DFT results

Sr6Sc2Al4O15 (C2), Li on Sr's site, site 4c at 0.17 0.53 0.5 / HSE06 / E(+1/-1) - E_VBM: 0.91 eV / E_CBM - E(+1/-1): 4.87 eV